Simulation summary

According to LDA, beta-gallium monosulfide in P6_3/mmc (shear strain of +1.2% between the [1-100] and [0001] directions) has a lowest optical phonon at the zone centre (negative if imaginary) of 22.80 cm⁻¹.